DFT results

* orthorhombic YAg2Zn10 in Fmmm: DFT (r2SCAN) average Bader volume of Y 16.5 Å3, average Bader volume of Ag 18.1 Å3, average Bader volume of Zn 15.5 Å3
* monoclinic Li2Ta3N5 in C2/m: DFT (r2SCAN) average Bader volume of Li 2.8 Å3, average Bader volume of Ta 10.1 Å3, average Bader volume of N 12.7 Å3